Calculated properties

DFT (r2SCAN) run on hexagonal Ti3Rh2Zn3 [P-62m] finished: spectral width of the hyperbolic regime = 0.00 eV, average imaginary part of the interband relative permittivity (800–2500 nm) = 50
r²SCAN+U shifted to the HSE06 gap run on trigonal K3Mg2NiF9 [P-3m1] finished: n(0) = 1.44, optical permittivity ε_opt = 2.08, n at 589 nm = 1.45, zero-frequency electronic birefringence Δn(0) = 0.000, optical anisotropy Δn (589 nm) = 0.000, Abbe number (νd) = 110
DFT (r2SCAN) run on orthorhombic RbIO3 [Pmn21] finished: average electron effective mass = 0.56 m_e
r²SCAN+rVV10 run on Ge3Sb2O9 [P63/m], 121Sb Mössbauer spectrum finished: isomer shift at Sb nuclei (InSb standard) = -5.07 mm/s, Sb Mössbauer quadrupole coupling constant e²qQ = 17.64 mm/s, Vzz(Sb) = -40.2 ×10²¹ V/m², electric field gradient asymmetry η at the antimony nucleus = 0.00
DFT (r2SCAN) run on orthorhombic TaW3Mo8 [Cmmm] finished: partial DOS of Ta 5d states at EF per eV and Ta atom = 0.37, partial DOS of W 5d states at EF per eV and W atom = 0.35, partial DOS of Mo 4d states at EF per eV and Mo atom = 0.41
DFT (r2SCAN) run on Ti2Mn2RhIrAl2 [P-4m2] finished: computed E_gap = 0.00 eV
DFT (r2SCAN) run on orthorhombic Ba2In3Ge [Pmm2] finished: colour parameter L* = 72, CIE 1976 a* coordinate = 8, b* = -2, colour coordinate C* (CIELAB) = 8
DFT (r2SCAN) run on trigonal Na2BaMg(PO4)2 [P-3] finished: ab-plane effective electron mass = 0.48 m_e, me* along c = 0.47 m_e